[OFR2] tetragonal Sb3O4I in P4/mmm: me* = 0.21 m_e
[HSE] tetragonal ScPtCu in I4mm (remark: doubtful: it includes the strain energy of another functional's geometry): E_form = -0.85 eV/atom
[r²SCAN] orthorhombic Ta2NbWRu2 in Cmmm, at 20 GPa: electronic DOS in a window of about ±0.2 eV centered on the Fermi energy = 0.577 states/eV per atom
[rVV10] trigonal Sn2ZrS4Te2 in P3m1: C33 = 34.61 GPa, C44 = 5.78 GPa, Poisson's ratio νH in the Hill approximation = 0.326
[GGA-PBEsol] tetragonal BaPt2Ga2 in I4/mmm (remark: without LO-TO splitting): top zone-centre optical mode = 184 cm-1
[MACE-MPA-0+D3(BJ) (machine-learned potential)] triclinic SiGe3O8 in P1 (remark: doubtful): alloy formation enthalpy from the I-4 parent compounds SiO2 and GeO2 = 7.013 meV atom⁻¹
[mTASK] hexagonal NaBrCl2 in P6_3/mmc: me* = 1.00 m_e
[LDA] trigonal InGa2P3 in P3m1, +1.6% biaxial strain in the (0001) plane: cell volume per atom = 22.1 Å^3/atom